DFT results

We ran rev-vdW-DF2 on AlH(CH$_3$)$_2$I adsorbate on Al/Cu-terminated θ-phase CuAl$_2$(101) (remark: a bond is so stretched that an adsorbate may be little more than its pieces; some starts fell apart, so it may be short-lived) and found that its Al-C bond length of the adsorbed species is 1.97 angstrom and its Al-I bond length of the adsorbed species is 3.04 angstrom.
We ran rev-vdW-DF2 on Al(C$_2$H$_5$)$_3$* on Al/Sc-terminated Al$_3$Sc(111) precovered with 6.9 Br*/nm² (1.16 nm² surface supercell) and found that its Al-C bond length of the adsorbed species is 1.98 angstrom and its largest C-C bond length inside the adsorbate is 1.54 angstrom.
We ran rev-vdW-DF2 on Al(CH$_3$)$_3$ on CO-covered, Al-terminated RuAl(100) (CO coverage 11.2 nm⁻²) (1.07 nm² surface supercell) (remark: it may split as it lands) and found that its Al-C bond length of the adsorbed species is 1.97 angstrom.